HfTaCN (P3m1), (11-20) surface, 9.3 Å film / r²SCAN / vacuum work function: 3.92 eV
Mg<sub>4</sub>La<sub>2</sub>IrRh (Amm2) / PET-OMAD-S (machine-learned potential) / minimum optical phonon frequency ω<sub>min</sub> at the Γ point (imaginary modes negative): 56.47 cm⁻¹
U2Co3Si (P63/mmc) / r²SCAN (remark: doubtful) / V/N: 14.0 Å^3/atom
BeZnSe<sub>2</sub> (P-4m2), S<sub>Se</sub>, site fraction 1/16 / BLYP / calculated widest gap in the density of states around E<sub>F</sub>: 2.491 eV / calculated energy gap between occupied and unoccupied states: 2.491 eV
La<sub>4</sub>Pt<sub>3</sub>Cu (Pmm2), V<sub>Pt</sub><sup>×</sup> (site 1 of 3), 32-atom simulation cell / PBEsol / electronic density of states near the Fermi level (within about 0.4 eV): 0.830 states/eV per atom
Sc2RhPd (P4/mmm), Li substituting for Pd, 1 in 8 / HSE03 / electronic density of states near the Fermi level (within about 0.4 eV): 0.469 states/eV per atom
monocalcium aluminate (CaAl<sub>2</sub>O<sub>4</sub>) (P2<sub>1</sub>/m), Zr<sub>Al</sub> (site 2 of 2), site fraction 1/8 / r²SCAN+D3(BJ)-ATM / ΔE<sub>sub</sub>: 3.23 eV
Zr<sub>2</sub>Ti<sub>2</sub>CrN<sub>5</sub> (R3m), V<sub>Zr</sub><sup>×</sup> (site 2 of 2), 40-atom simulation cell / r²SCAN / electronic density of states near the Fermi level (within about 0.4 eV): 0.298 states/eV per atom / electron spin polarization in an energy window around E<sub>F</sub>: -5.15 % / maximum local spin moment: 2.483 Bohr magnetons
Hf2ZrNi (P4/mmm), (110) surface, 8.9 Å film / WC / vacuum work function: 3.30 eV
PdFe<sub>5</sub>Pt (Cm) / SevenNet-0 (machine-learned potential) (remark: doubtful: the cell and its end members may not have kept one structure) / energy of mixing ΔE<sub>mix</sub> (reference states: PdPt<sub>6</sub> and PdFe<sub>6</sub>, both in space group C2/m): -112.1 meV/atom
Ca<sub>2</sub>N<sub>2</sub>I (C2/c), (010)-oriented surface, film thickness 4.1 Å / PBEsol / calculated band gap: 0.00 eV
Ga<sub>5</sub>BAs<sub>6</sub> (P1) / r²SCAN / length of lattice vector a: 3.904 Å / lattice constant b: 6.783 Å / lattice parameter c: 10.33 Å
In<sub>2</sub>BSb<sub>3</sub> (I-4m2) / r²SCAN / length of lattice vector a: 4.268 Å / lattice parameter c: 19.08 Å / mass per unit volume: 5.789 g/cc / mean nearest-neighbor separation: 2.611 Å / minimum interatomic distance: 2.451 Å
tetragonal diiron boride (I4/mcm) / PBEsol+DMFT / largest paramagnetic-state d-shell local moment at long times: 1.059 Bohr magnetons / maximum instantaneous local moment of a d shell: 2.023 Bohr magnetons
La<sub>4</sub>HfZrRu<sub>2</sub>As<sub>4</sub>O<sub>4</sub> (I-42m) / vdW-DF / electronic density of states near the Fermi level (within about 0.4 eV): 0.281 states/eV per atom
PH<sub>4</sub>I (P4/nmm), Si<sub>P</sub>, site fraction 1/8 / PBEsol+D3(BJ) (remark: doubtful: the moment doesn't fit the electron count, so bands are partly filled on this k-mesh) / calculated widest gap in the density of states around E<sub>F</sub>: 3.789 eV / calculated energy gap between occupied and unoccupied states: 0.000 eV
La2RuAlO6 (R-3) / SevenNet-0 (machine-learned potential) / formation energy from the elements: -2.70 eV atom⁻¹
Ca<sub>2</sub>CdAsBi (Cmc2<sub>1</sub>), (100)-oriented surface, film thickness 8.9 Å / vdW-DF3-opt1 (remark: doubtful: the gap is so narrow that the bands may be crossed or inverted) / calculated band gap: 0.14 eV
Ba<sub>2</sub>AgCu (P2<sub>1</sub>/m), (010)-oriented surface, film thickness 6.9 Å / LDA / electronic density of states near the Fermi level (within about 0.2 eV): 0.604 states/eV per atom
CdZn<sub>3</sub>Se<sub>2</sub>Te<sub>2</sub> (Cm), (010)-oriented surface, film thickness 10.5 Å / r²SCAN / specific surface energy: 0.28 J/m²
Ba3Sr3AgZn2 (P31m) / r²SCAN / electronic density of states near the Fermi level (within about 0.4 eV): 1.195 states/eV per atom
Rb<sub>2</sub>AgVSe<sub>4</sub> (Fddd) / r²SCAN / calculated band gap: 1.27 eV
CaMnRuGe<sub>2</sub> (I-4m2) / PBEsol / magnetization M: 0.52 μB/atom
Al2SiS (I-42d), (110) surface, 11.7 Å film / WC / electron affinity: 4.37 eV
TiNb2Ru4Al (R-3m), Pb substituting for Al, 1 in 4 / PBEsol / ΔE<sub>sub</sub>: 3.10 eV
Sr2CdO3 (P-3m1) / SevenNet-0 (machine-learned potential) / V/N: 16.2 Å^3/atom
Cs<sub>4</sub>RhO<sub>4</sub> (C2/m) / HSE06 / magnetization M: 0.33 μB/atom
Ir<sub>3</sub>Rh<sub>2</sub> (I4/mmm), V<sub>Ir</sub><sup>×</sup> (next to 8 Ir and 4 Rh), 25-atom simulation cell / WC / electronic density of states near the Fermi level (within about 0.4 eV): 1.127 states/eV per atom
ordered Hg<sub>0.25</sub>Zn<sub>0.75</sub>Te (Cm), (010)-oriented surface, film thickness 6.5 Å / PBEsol+D3(BJ) (remark: doubtful: it includes the strain energy of another functional's geometry) / specific surface energy: 0.56 J/m²
YAuAgIn, film, in (110) orientation,, thickness ≈ 10 Å, Pd substituted for the outermost Ag / r²SCAN / vacuum work function: 3.59 eV
Cs2ScAgF6 (Fm-3m) / PBEsol / V/N: 17.8 Å^3/atom
Co4Zn4Sn2SiGe (Imm2) / MACE-MPA-0 (machine-learned potential) / modulus of rigidity (Hill average): 52.23 GPa / isotropic Young's modulus in the Voigt–Reuss–Hill (VRH) scheme: 136.1 GPa / maximum zone-centre vibrational frequency of the computational cell: 321.7 cm⁻¹ / energy of mixing ΔE<sub>mix</sub> (reference states: Co<sub>2</sub>Zn<sub>2</sub>SnSi and Co<sub>2</sub>Zn<sub>2</sub>SnGe, both in space group Amm2): 2.707 meV/atom / isotropic Poisson ratio (VRH): 0.303 / longitudinal acoustic velocity (polycrystalline average): 5.015 km/s